Compound  Symmetry  Case  Theory  Remark  Result
bare Ru(0001) versus methylated amorphous SiO$_{2}$ (SiOCH model) with 2.8 Si-CH$_{3}$ per nm² and 1.4 OH per nm²  -  initial uptake of bis(cyclopentadienyl)ruthenium after the inhibitor bis(dimethylamino)dimethylsilane (100 Pa; a layer with a one-molecule gap in each cell wherever it stays, which leaves SiOCH with none), precursor at 10 Pa  transition-state theory on optB88-vdW//r2SCAN+rVV10 (no better than guessing on published processes)  r2SCAN+rVV10 missed its lab check on sticking probabilities; first steps on ideal surfaces, not a film's selectivity; one patch of a glass that a learned potential made; the slab may have a lower form; this approach missed its lab check on selectivity; uptake on Ru(0001) is rough; uptake on SiOCH may be too low  lg of the substrate-to-substrate uptake rate ratio, Ru(0001) divided by SiOCH, T = 150 °C 19.1; lg of the substrate-to-substrate uptake rate ratio, Ru(0001) divided by SiOCH, T = 250 °C 15.3; lg of the substrate-to-substrate uptake rate ratio, Ru(0001) divided by SiOCH, T = 350 °C 12.8
Ni$_{2}$Si  Pnma, orthorhombic  r2SCAN structure, axes b < a < c  GGA-PBEsol  -  Fermi velocity averaged over the Fermi surface 4.35 ×10⁵ m/s
one Au atom on free-standing monolayer h-BN with a 21.8° tilt boundary of pentagons and heptagons, with N-N bonds  -  -  RPBE on r2SCAN+rVV10 geometries  not checked against measurements  through-sheet diffusion barrier from above, starting at the landing site 3.66 eV; activation energy for passing through the sheet from below, starting from the landing site 3.81 eV
pseudomorphic Pt overlayer on Pd(100)  -  -  r2SCAN+rVV10  -  lattice mismatch strain with respect to the film's own fcc (100) (positive for a film in tension) -0.9 %
gas-phase reaction Al(CH3CH(CH3)O)(CH3)2 + Si(NH2)4 → Al(CH3)2(NH2) + Si(NH2)3(OCH(CH3)2)  -  second reactant: a molecular model of an amino group; surface modeled: silicon nitride  PBE0-D3(BJ)//ωB97X-D3(BJ)  not checked against measurements  enthalpy of the singlet transition state for step 2 of 2 relative to the separated reactants at 298 K -74.9 kJ/mol
Cu  Fm$\bar{3}$m, cubic  substitutional Al-Si pair (both on Cu sites), 108-site supercell, 4.40 Å apart, on lattice sites 4.37 Å apart, sharing 2 host neighbours  PBEsol on rescaled r2SCAN geometries  the same calculation in r2SCAN missed its lab check on indium's pairs in Cu and Ag; may not be converged with the k-mesh  binding energy of the complex (positive if association is favoured) -0.006 eV
w-AlN  -  $\mathrm{V_{N}}$–$\mathrm{P_{N}}$ pair, in the lowest form on its migration path  GGA-PBEsol  a rival form or path lies close; not checked against measurements  lowest principal value of the force dipole tensor at defect charge q = +1, Fermi level at the top of the valence band (positive when it dilates the crystal) 13.9 eV; P$_{2}$ (principal elastic dipole components ordered P$_{1}$ ≤ P$_{2}$ ≤ P$_{3}$, positive = expansive), q = +1, E$_{F}$ = E$_{VBM}$ 14.7 eV; elastic dipole tensor, max. principal value (q = +1, E$_{F}$ at VBM, > 0 for expansion) 21.0 eV
zinc-blende GaAs  -  $\mathrm{O_{As}}$ defect, charge 0, spin 1/2, about C3v symmetry, nucleus: As with 4 Ga at 2.45 to 2.46 Å, 10.08 Å from the atom with the most spin, mean of 3 alike  r2SCAN on HSE06 geometries  this charge is never the stable one; the isotropic part lacks core polarization; in a test radical the isotropic part was over 25% off the all-electron value  A$_{iso}$(⁷⁵As) 10.4 MHz; b(⁷⁵As) (anisotropic hf term, A∥ = a + 2b) -0.28 MHz
CsCl-type ZrOs  -  r2SCAN structure  r2SCAN + spin-orbit coupling + Boltzmann transport with a constant mean free path  the same calculation in r2SCAN missed its lab check  apparent charge-carrier density from the modulus of the mean Hall constant at 295 K 1.96 ×10²² cm⁻³; μ$_{Hall}$/ℓ (T = 295 K, MFP ℓ in nm) 1.50 cm²/(V s)
gas-phase dissociative ionization e⁻ + Sn(NHMe)(NEtMe) → Sn(NHMe) + NEtMe⁺ (rearranged) + 2 e⁻  -  -  B2GP-PLYP-D3(BJ)//ωB97X-D3(BJ)  not checked against measurements  0 K thermochemical limit for the reaction 7.86 eV
CoAl  Pm$\bar{3}$m, cubic  isolated [111] wire in vacuum, 0.64 nm in diameter,, 14 atoms per repeat, as Al7Co7  GGA-PBEsol  not checked against measurements  excess energy with respect to bulk at 0 K 1.255 eV per atom; excess energy per unit nominal surface area at 0 K 2.86 J m⁻²
amorphous phase of InGaZnO$_{4}$ (3 K/ps quench)  -  In atom (bonded to 6 O; 2.78 Å from the defect) at an O vacancy (charge +2; the missing O was bonded to 2 In, 1 Ga and 1 Zn; nearest metals In at 2.0 Å, Zn at 2.1 Å, Ga at 2.3 Å, In at 2.8 Å and In at 2.8 Å)  HSE06 on r2SCAN geometries  such values missed their lab check, which had only other elements; a learned potential made the glass; includes a lasting rearrangement of the glass  QCC C_Q for In-115 341 MHz